Calculated properties

We ran PET-OMat-S (machine-learned potential) on the neutral Sn vacancy in perovskite BaSnO₃ (35-atom host supercell, chemical potentials taken from the elemental phases) and found that its formation energy is 9.70 eV.

When PbSn4Se5 in I4/mmm is calculated with PET-OMAD-S (machine-learned potential), the bulk modulus is 50 GPa.

We ran r²SCAN on a 2D sheet of BiSbSeTe₂ (remark: doubtful) and found that its ionization potential is 5.26 eV.

We ran GGA-PBEsol on a sheet of BN and found that its ionization potential is 5.89 eV.

When KTlTiF₆ in P3m1, #156 is calculated with PBE0 (remark: doubtful: it includes the strain energy of another functional's geometry), the energy of mixing from K2TiF6 and Tl2TiF6 in the P-3m1 structure is 5.016 meV/atom.

We ran PET-OMat-S (machine-learned potential) on a 2D sheet of In₂GaS₃ (remark: doubtful: the cell and its end members may not have kept one structure) and found that its energy of mixing from InS and GaS as such sheets is 6.575 meV/atom.

We ran GGA-PBEsol on L21 FeCo₂In and found that its mean Fermi velocity is 5.653 10⁵ m/s and its largest spin moment on one atom is 2.793 μB.

When CoNi2Si6 in Immm is calculated with GGA-PBEsol, the volume is 12.7 Å³ per atom.

We ran r²SCAN on the neutral P vacancy (site 1 of 3) in Ga₅AlP₃As₃ in Pm, #6 (calculated in a cell of 24 atoms) (remark: doubtful: the moment doesn't fit the electron count, so bands are partly filled on this k-mesh) and found that its net spin moment of the cell is 0.862 μB and its largest spin moment on one atom is 0.092 μB.

When HfSnS₂Te₂ in Pm, #6 is calculated with PBE+D3(BJ), the mean spacing of the layers is 6.376 Å.

When Ga₂AlN₂P in I4̄m2, #119 is calculated with GGA-PBE, the volume is 13.9 Å³ per atom.

When a (010) slab of Ti₂N₂O in Cmc2₁, #36 (9.1 Å thick) is calculated with PW91, the ionization potential is 4.39 eV.

We ran r²SCAN on a neutral O vacancy (next to 3 Mg and 3 Zn) in Mg2ZnO3 in P21/m (24-atom cell, from the pure elements) and found that its formation energy is 5.62 eV.

We ran GGA-PBE on a neutral P vacancy (site 1 of 2) in Al5P2As3 in Cm (30-atom cell, from the pure elements) (remark: doubtful: it includes the strain energy of another functional's geometry) and found that its formation energy is 4.04 eV.

We ran rVV10 on Cu2InAl3 in Fmm2 and found that its density of states within about 0.2 eV of the Fermi level is 0.352 states/eV per atom.

We ran GGA-PBE on a (001) slab of cubic V₄GaS₈ (4.9 Å thick) and found that its surface energy is 0.29 J/m².